Calculated properties

| Compound | Space group | Method | Resistivity at 300 K [μΩ cm] |
|---|---|---|---|
| TlTa₂Se₄ | P-3m1 | PBEsol | 125.2 |